Calculated properties

G0W0@ωB97X-D3(BJ)//ωB97X-D3(BJ) run on gaseous W(PF3)4, name: tetrakis(trifluorophosphine)tungsten (remark: not checked against measurements) finished: binding energy of occupied level 7 counted down from the HOMO, degenerate levels counted once = 15.3 eV, binding energy of occupied level 8 counted down from the HOMO, degenerate levels counted once = 15.7 eV, binding energy of occupied level 9 counted down from the HOMO, degenerate levels counted once = 16.0 eV, binding energy of occupied level 10 counted down from the HOMO, degenerate levels counted once = 16.5 eV, binding energy of occupied level 11 counted down from the HOMO, degenerate levels counted once = 17.0 eV, binding energy of occupied level 12 counted down from the HOMO, degenerate levels counted once = 17.6 eV
G0W0@ωB97X-D3(BJ)//ωB97X-D3(BJ) run on gaseous YCl2(NEtMe), name: dichloro(ethylmethylamido)yttrium (remark: not checked against measurements) finished: binding energy of occupied level 7 counted down from the HOMO, degenerate levels counted once = 12.8 eV, binding energy of occupied level 8 counted down from the HOMO, degenerate levels counted once = 13.0 eV, binding energy of occupied level 9 counted down from the HOMO, degenerate levels counted once = 13.8 eV, binding energy of occupied level 10 counted down from the HOMO, degenerate levels counted once = 14.8 eV, binding energy of occupied level 11 counted down from the HOMO, degenerate levels counted once = 15.4 eV, binding energy of occupied level 12 counted down from the HOMO, degenerate levels counted once = 15.8 eV
G0W0@ωB97X-D3(BJ)//ωB97X-D3(BJ) run on gaseous SiH2(OtBu), name: (tert-butoxo)dihydridosilicon (remark: not checked against measurements) finished: binding energy of occupied level 7 counted down from the HOMO, degenerate levels counted once = 13.1 eV, binding energy of occupied level 8 counted down from the HOMO, degenerate levels counted once = 13.4 eV, binding energy of occupied level 9 counted down from the HOMO, degenerate levels counted once = 13.6 eV, binding energy of occupied level 10 counted down from the HOMO, degenerate levels counted once = 14.4 eV, binding energy of occupied level 11 counted down from the HOMO, degenerate levels counted once = 15.4 eV, binding energy of occupied level 12 counted down from the HOMO, degenerate levels counted once = 15.6 eV
G0W0@ωB97X-D3(BJ)//ωB97X-D3(BJ) run on gaseous SbF, name: antimony monofluoride (remark: not checked against measurements) finished: binding energy of occupied level 7 counted down from the HOMO, degenerate levels counted once = 18.4 eV, binding energy of occupied level 8 counted down from the HOMO, degenerate levels counted once = 35.4 eV
G0W0@ωB97X-D3(BJ)//ωB97X-D3(BJ) run on gaseous Ta(NEt2)3, name: tris(diethylamido)tantalum (remark: not checked against measurements) finished: binding energy of occupied level 7 counted down from the HOMO, degenerate levels counted once = 12.1 eV, binding energy of occupied level 8 counted down from the HOMO, degenerate levels counted once = 12.5 eV, binding energy of occupied level 9 counted down from the HOMO, degenerate levels counted once = 13.0 eV, binding energy of occupied level 10 counted down from the HOMO, degenerate levels counted once = 13.2 eV, binding energy of occupied level 11 counted down from the HOMO, degenerate levels counted once = 13.4 eV, binding energy of occupied level 12 counted down from the HOMO, degenerate levels counted once = 13.7 eV
G0W0@ωB97X-D3(BJ)//ωB97X-D3(BJ) run on gaseous CoCl2(PH3), name: dichloro(phosphine)cobalt (remark: not checked against measurements) finished: binding energy of occupied level 7 counted down from the HOMO, degenerate levels counted once = 11.3 eV, binding energy of occupied level 8 counted down from the HOMO, degenerate levels counted once = 11.5 eV, binding energy of occupied level 9 counted down from the HOMO, degenerate levels counted once = 11.7 eV, binding energy of occupied level 10 counted down from the HOMO, degenerate levels counted once = 11.7 eV, binding energy of occupied level 11 counted down from the HOMO, degenerate levels counted once = 11.8 eV, binding energy of occupied level 12 counted down from the HOMO, degenerate levels counted once = 11.9 eV
G0W0@ωB97X-D3(BJ)//ωB97X-D3(BJ) run on gaseous Cu(Me-amd)2, name: bis(N,N'-dimethylacetamidinato)copper (remark: not checked against measurements) finished: binding energy of occupied level 7 counted down from the HOMO, degenerate levels counted once = 10.0 eV, binding energy of occupied level 8 counted down from the HOMO, degenerate levels counted once = 10.2 eV, binding energy of occupied level 9 counted down from the HOMO, degenerate levels counted once = 10.4 eV, binding energy of occupied level 10 counted down from the HOMO, degenerate levels counted once = 10.5 eV, binding energy of occupied level 11 counted down from the HOMO, degenerate levels counted once = 10.6 eV, binding energy of occupied level 12 counted down from the HOMO, degenerate levels counted once = 10.8 eV
G0W0@ωB97X-D3(BJ)//ωB97X-D3(BJ) run on gaseous SiH(SiH3)2, name: hydridobis(silyl)silicon (remark: not checked against measurements) finished: binding energy of occupied level 7 counted down from the HOMO, degenerate levels counted once = 15.6 eV, binding energy of occupied level 8 counted down from the HOMO, degenerate levels counted once = 16.1 eV, binding energy of occupied level 9 counted down from the HOMO, degenerate levels counted once = 18.0 eV, binding energy of occupied level 10 counted down from the HOMO, degenerate levels counted once = 18.7 eV
G0W0@ωB97X-D3(BJ)//ωB97X-D3(BJ) run on gaseous RuH2Cl2, name: dichlorodihydridoruthenium (remark: not checked against measurements) finished: binding energy of occupied level 7 counted down from the HOMO, degenerate levels counted once = 12.4 eV, binding energy of occupied level 8 counted down from the HOMO, degenerate levels counted once = 12.7 eV, binding energy of occupied level 9 counted down from the HOMO, degenerate levels counted once = 13.1 eV, binding energy of occupied level 10 counted down from the HOMO, degenerate levels counted once = 13.4 eV, binding energy of occupied level 11 counted down from the HOMO, degenerate levels counted once = 13.9 eV, binding energy of occupied level 12 counted down from the HOMO, degenerate levels counted once = 14.5 eV
G0W0@ωB97X-D3(BJ)//ωB97X-D3(BJ) run on gaseous ScH(vinyl)2, name: hydridodivinylscandium (remark: not checked against measurements) finished: binding energy of occupied level 7 counted down from the HOMO, degenerate levels counted once = 16.0 eV, binding energy of occupied level 8 counted down from the HOMO, degenerate levels counted once = 19.0 eV, binding energy of occupied level 9 counted down from the HOMO, degenerate levels counted once = 24.3 eV, binding energy of occupied level 10 counted down from the HOMO, degenerate levels counted once = 38.5 eV
G0W0@ωB97X-D3(BJ)//ωB97X-D3(BJ) run on gaseous MnO(OH)2, name: dihydroxooxomanganese (remark: not checked against measurements) finished: binding energy of occupied level 7 counted down from the HOMO, degenerate levels counted once = 12.7 eV, binding energy of occupied level 8 counted down from the HOMO, degenerate levels counted once = 12.8 eV, binding energy of occupied level 9 counted down from the HOMO, degenerate levels counted once = 13.0 eV, binding energy of occupied level 10 counted down from the HOMO, degenerate levels counted once = 13.2 eV, binding energy of occupied level 11 counted down from the HOMO, degenerate levels counted once = 13.5 eV, binding energy of occupied level 12 counted down from the HOMO, degenerate levels counted once = 13.8 eV
G0W0@ωB97X-D3(BJ)//ωB97X-D3(BJ) run on gaseous HfF2(OH), name: difluoro(hydroxo)hafnium (remark: not checked against measurements) finished: binding energy of occupied level 7 counted down from the HOMO, degenerate levels counted once = 30.8 eV, binding energy of occupied level 8 counted down from the HOMO, degenerate levels counted once = 34.9 eV, binding energy of occupied level 9 counted down from the HOMO, degenerate levels counted once = 35.5 eV